Simulation summary

compound & case & theory & remark & barrier to hop into a neighbouring Ti vacancy [eV] \\
\hline
Re at an Ti site in a-Ti₄₂Si₈N₅₀ & avg. over sites & RPBE on r2SCAN geometries & not checked against measurements; a learned potential made the glass; the electronic state varies in some hops; sites were chosen for an easy hop of the host's atom & 1.52 \\